Simulation summary

GeSe2 in the amorphous state, reaction Se-Se + HCl → Se-Cl + H-Se of one molecule with one Se-Se bond, at one 2.4 Å bond picked for a low transition state, with the attacked Se bonded to 1 Ge and 1 Se, and the leaving Se to 1 Ge and 1 Se at an angle of 94° to the bond, before the molecule comes by r²SCAN+rVV10 (remark: a learned potential made the glass) => Bader charge on the attacked Se atom -0.17 e, net Bader charge on the departing Se -0.29 e